Simulation summary

With DFT-r2SCAN, we obtain for Al_Si in beta-Si3N4 (charge -1) (remark: such values missed their lab check) an initial-state N 1s binding-energy shift from the perfect crystal (mean over 4 atoms 1.8 Å from the defect's centre) of -1.40 eV, an initial-state N 1s binding-energy shift from the perfect crystal (one atom 3.1 Å from the defect's centre) of -0.45 eV, an initial-state N 1s binding-energy shift from the perfect crystal (one atom 3.3 Å from the defect's centre) of -0.49 eV and an initial-state N 1s binding-energy shift from the perfect crystal (one atom 3.4 Å from the defect's centre) of -0.46 eV.